Calculated properties

| formula | symmetry | case | method | remark | result |
|---|---|---|---|---|---|
| ordered Mg0.5Cd0.5S | I-42d, tetragonal | - | r2SCAN+rVV10 | - | modulus of elasticity in shear 18 GPa; elastic modulus (E) 50 GPa |
| GeIrSe | P2_1, monoclinic | - | r2SCAN | - | mean atomic volume 18.1 Å³ per atom |
| MgSiSb2 (110) surface | I-42d, tetragonal | - | r2SCAN+rVV10 | - | surface formation energy 0.67 J m⁻² |
| Li2BaIn | Pmmn | - | r2SCAN | the magnetic order is undecided | maximum on-site magnetic moment 0.09 Bohr magnetons; volume magnetization μ0M 0.05 T; magnitude of the spin polarisation P at the Fermi energy 27 % |
| NaBeSb | P6_3/mmc, hexagonal | - | r2SCAN | - | ΔEf -0.30 eV atom⁻¹ |
| AgIrS2 | R-3m, rhombohedral | - | HSE06 | - | theoretical Eg^dir 2.14 eV; theoretical SOC-corrected band gap 1.85 eV |
| pyrochlore indium digermanate | - | - | r2SCAN | no self-trapped carrier was found | EST (electron) 0.00 eV |
| vacancy-ordered double perovskite cesium tin(IV) bromide | - | - | HSE06 | - | theoretical Eg^dir 2.50 eV; theoretical SOC-corrected band gap 2.39 eV |
| Sb4Se3S3 | P21/m | - | r2SCAN+rVV10 | - | B0 27 GPa |
| Zr2MoIn (110) surface | P4/mmm, tetragonal | - | r2SCAN | - | r²SCAN adsorption energy E_ads of molecularly adsorbed NH3 -1.09 eV |
| TaRuB (211) surface | Pmma, orthorhombic | - | r2SCAN | - | surface formation energy 3.08 J m⁻² |
| ordered Na0.875Li0.125SrMnH6 | Cm, monoclinic | - | r2SCAN | - | B0 37 GPa |
| Mg8Pt4B (111) surface | Fd-3m, cubic | - | r2SCAN | - | work function φ 3.22 eV |
| BaBi3 | C2/m, monoclinic | - | r2SCAN | - | modulus of elasticity in shear 15 GPa; elastic modulus (E) 39 GPa |
| thallium bismuth disulfide | R-3m, rhombohedral | - | r2SCAN | - | modulus of elasticity in shear 24 GPa; elastic modulus (E) 61 GPa |
| BaCaPb | Pnma, orthorhombic | - | r2SCAN | - | crystal density 5.47 g/cc; ΔE vs. competing phases -54 meV per atom; E_coh per atom 3.10 eV atom⁻¹ |
| AgInSiSe4 (100) surface | I-4, tetragonal | - | r2SCAN+rVV10 | - | ionization potential (IP) 6.10 eV |
| Zn15OsO16 | P1, triclinic | - | r2SCAN | - | crystal density 6.18 g/cc; ΔE vs. competing phases 133 meV per atom; E_coh per atom 3.81 eV atom⁻¹ |
| Bi4GeSe7 | P-3m1, trigonal | - | r2SCAN+D4 | - | mean atomic volume 28.2 Å³ per atom |
| ScAgSn (11-22) surface | P-62m, hexagonal | - | r2SCAN | - | surface formation energy 1.20 J m⁻² |
| HgCd2O3 | R-3m | Na on Hg's site | the study of a defect (r2SCAN, against HSE06's band edges) | - | ΔHf of the defect at EF = E_VBM + Eg/2 in its most favorable growth limit 2.33 eV; defect formation energy E_f (most stable site, EF at mid-gap, growth conditions favoring the defect) 2.33 eV |
| Cr3Pd13 | I4/mmm, tetragonal | - | r2SCAN | - | crystal density 10.79 g/cc; ΔE vs. competing phases 1 meV per atom; E_coh per atom 4.10 eV atom⁻¹; electronic DOS g(EF) 1.43 per eV per atom |
| Sr15BeCo8Nb8O48 | P1, triclinic | - | r2SCAN+U | - | mean atomic volume 11.7 Å³ per atom |
| Th2CN | R-3m, rhombohedral | - | PBEsol | - | Wulff-averaged surface energy 1.011 J m⁻²; Wulff area fraction of the main facet family 94 %; equilibrium crystal shape (ECS) flatness 1.03; elongation of the equilibrium crystal habit 1; sphericity Ψ of the equilibrium particle shape 0.82; formation energy E_f of 5 nm NPs -0.813 eV atom⁻¹ |
| YMoN3 | C2/c, monoclinic | - | r2SCAN | - | mean atomic volume 14.9 Å³ per atom |
| Sc26HfN27 | Fm-3m, cubic | nonmagnetic calculation | r2SCAN | - | mean atomic volume 11.4 Å³ per atom |
| CdGa4As4S (11-20) surface | R3m, rhombohedral | - | HSE06, as a correction to r2SCAN+rVV10 | - | HSE06 ionization potential 5.32 eV; electron affinity χ of the lowest-energy surface calculated with HSE06 3.84 eV |
| Y2O2(O2) | C2/m, monoclinic | (201) facet | r2SCAN | - | surface formation energy 1.08 J m⁻² |
| Zn16Ti7GeO32 | C2/m | - | r2SCANh | - | magnetization M 0.00 Bohr magnetons per atom |
| Cu8Hg3TaSi4Te8Se8 | C2, monoclinic | - | r2SCAN+rVV10 | the magnetic order is undecided | maximum on-site magnetic moment 0.61 Bohr magnetons; volume magnetization μ0M 0.00 T; magnitude of the spin polarisation P at the Fermi energy 0.00 %; E(lowest non-FM order) − E(FM) -3 meV per magnetic atom |
| Pr5Ni19 | R-3m, rhombohedral | - | r2SCAN | 4f moments left out; the magnetic order is undecided | maximum on-site magnetic moment 0.48 Bohr magnetons; volume magnetization μ0M 0.17 T; magnitude of the spin polarisation P at the Fermi energy 36 %; E(lowest non-FM order) − E(FM) 0.0 meV per magnetic atom |
| eta6-Cu5Sn4 | C2, monoclinic | - | r2SCAN+rVV10 | - | crystal density 8.49 g/cc; ΔE vs. competing phases 15 meV per atom; E_coh per atom 3.83 eV atom⁻¹; electronic DOS g(EF) 0.32 per eV per atom |